First-principles data

Within DFT (r2SCAN), rhenium on the titanium site in cubic strontium titanium trioxide (space group Pm3̄m) (remark: the spin is unsure) is found to have a Re local moment for q = +1 (PAW sphere) of 1.40 Bohr magnetons and a Re local moment for q = 0 (PAW sphere) of 2.06 Bohr magnetons.